DFT results

Calculations on the (0 0 1) surface of stishovite (silica) [P4<sub>2</sub>/mnm] (t<sub>film</sub> = 5.4 Å) with HSE06@PBE yield a VBM depth below vacuum of 9.35 eV. In experiments on SiO2 (amorphous), the ionisation energy is 9.4 eV.

Calculations on the cubic cesium iodide(1 1 0) surface (t<sub>film</sub> = 16.5 Å) with PBE+rVV10L yield a VBM depth below vacuum of 4.96 eV. In experiments on CsI (Pm-3m), the ionisation energy is 6.4 eV (photoemission threshold).

With DFT (PBEsol), we obtain for the Hg<sub>5</sub>S<sub>2</sub>Se<sub>2</sub>Te(1 0 0) surface [Imm2] (t<sub>film</sub> = 8.7 Å) a VBM depth below vacuum of 5.14 eV.

Calculations on the (110) surface of zinc-blende InSb [F-43m] (4.7 Å film) with DFT (PBEsol) yield a VBM depth below vacuum of 4.71 eV. In the lab, the (110) surface of InSb (F-43m) shows an ionisation energy of 4.77 eV (single crystal, (110) face, photoelectric threshold).

With DFT (PBE), we obtain for the NaOSY(11-20) surface [P3m1] (t<sub>film</sub> = 6.4 Å) a VBM depth below vacuum of 4.67 eV.

Calculations on the Ge<sub>2</sub>STe(0 1 0) surface [Cm] (t<sub>film</sub> = 12.1 Å) with DFT (PBE) yield a VBM depth below vacuum of 4.98 eV.

Calculations on the CuO<sub>2</sub>Zn(1 1 0) surface [Pmma] (t<sub>film</sub> = 7.9 Å) with PBEsol+D3(BJ) yield a VBM depth below vacuum of 4.78 eV.

Calculations on the Al<sub>3</sub>AsGa<sub>2</sub>Sb<sub>4</sub>(11-20) surface [R3m] (t<sub>film</sub> = 6.5 Å) with PBEsol+D3(BJ) yield a VBM depth below vacuum of 4.80 eV.

Calculations on the Br<sub>4</sub>Cd<sub>3</sub>F<sub>2</sub>(1 0 0) surface [I4/mmm] (t<sub>film</sub> = 4.0 Å) with DFT (PBEsol) yield a VBM depth below vacuum of 6.39 eV.

Calculations on the Al<sub>2</sub>AsInP<sub>2</sub>(11-20) surface [P3m1] (t<sub>film</sub> = 8.0 Å) with revTPSS yield a VBM depth below vacuum of 5.42 eV.

Calculations on a free-standing 2D crystal of ε-indium monoselenide (3 monolayers) with HSEsol yield a VBM depth below vacuum of 5.96 eV.

With HSE06@PBE, we obtain for a sheet of InBr [Cmcm] (2 layers) a VBM depth below vacuum of 4.74 eV.